First-principles data

[PBEsol ΔSCF on r2SCAN geometries] wurtzite aluminum nitride (No. 186), complex of B on the Al site and Hf on the Al site, charge -1, atom: B with 3 N at 1.66 to 1.67 Å, 1 Al at 2.32 Å and 1 Hf at 2.35 Å, part of the defect (remark: such values missed their lab check, which had only other elements; the ground state's spin is unsure): B 1s XPS chemical shift vs. B on the Al site (q = 0) = -2.61 eV
[HSE06 ΔSCF on r2SCAN geometries] wurtzite beryllia, complex of B on the Be site and F on the O site, charge -2, atom: B with 1 O at 1.46 Å and 4 Be at 1.90 to 2.02 Å, part of the defect (remark: such values missed their lab check, which had only other elements): B 1s XPS chemical shift vs. B on the Be site (q = +1) = -7.34 eV
[PBEsol ΔSCF on r2SCAN+rVV10 geometries] OH/H-terminated Si0.5Ge0.5(100) (OH on Si and H on Ge of each dimer, alternating sides along the row), B atom (bonded to 3 F, and to O of the surface) of intact adsorbed BF3, adsorbed at an areal density of 0.82/nm² (remark: not checked against measurements; one random arrangement of the alloy): B 1s XPS peak shift in binding energy, referenced to B with 3 bonded F neighbours in BF3 vapour = -3.78 eV
[PBEsol ΔSCF on r2SCAN geometries] alpha-germanium, complex of a B substitutional and interstitial Li, at the measured lattice, charge 0, atom: B with 4 Ge at 2.15 to 2.19 Å and 1 Li at 2.29 Å, part of the defect (remark: such values missed their lab check, which had only other elements; one k-point can split like atoms by about 0.3 eV): B 1s XPS chemical shift vs. B on the Ge site (q = -1) = 0.39 eV
[PBEsol ΔSCF on r2SCAN geometries] MgO (Fm-3m), B on Mg's site next to a vacancy of O, charge +3, atom: B with 3 O at 1.40 to 1.41 Å and 3 Mg at 2.45 to 2.46 Å, part of the defect (remark: such values missed their lab check, which had only other elements): B 1s XPS chemical shift vs. B on the Mg site (q = +1) = 0.62 eV
[r2SCAN ΔSCF on r2SCAN+rVV10 geometries] TiN(111), with a full layer of NH in the places of the next N, B atom (bonded to 3 Cl, and to N of the surface) of intact adsorbed BCl3, coverage 1.08 per nm² (remark: not checked against measurements; an idealized termination): work-function-corrected B 1s binding energy shift vs. B with 3 bonded Cl neighbours in BCl3 vapour (Φ of the adsorbate-free surface added) = -5.06 eV, boron 1s chemical shift (initial-state part, relative to boron bonded to 3 Cl in BCl3 vapour, after adding the work function of the surface without adsorbates) = -2.85 eV, final-state (FS) term of the B 1s CLS (ref. B bound to 3 Cl in BCl3 gas, adsorbate-free surface WF added) = -2.21 eV
[r2SCAN ΔSCF] h-boron nitride (No. 194), complex of Mg on the B site and O on the N site, at the measured lattice, charge 0, atom: B with 1 O at 1.41 Å and 2 N at 1.43 to 1.44 Å, 1.4 Å from the defect (remark: such values missed their lab check, which had only other elements): B 1s XPS chemical shift relative to the defect-free host = 1.06 eV, initial-state contribution to the B 1s core-level shift relative to the perfect crystal = 0.94 eV, final-state term of the B 1s CLS (referenced to the defect-free bulk) = 0.12 eV